A cobalt dopant on a gallium site (Co_Ga) in alpha-gallium nitride (charge -1, spin 3/2, about C3v symmetry, nucleus: Ga with 4 N at 1.92 to 1.96 Å, 3.16 Å from the atom with the most spin, mean of 3 alike) was studied in hybrid DFT (HSE06), where its quadrupole coupling eQVzz/h of ⁶⁹Ga equals -10.9 MHz, its field-gradient asymmetry η equals 0.14, its net spin on the atom (in its Voronoi cell) equals 0.003 electrons, its net p spin on the atom (in its PAW sphere) equals 0.001 electrons and its net d spin on the atom (in its PAW sphere) equals 0.002 electrons.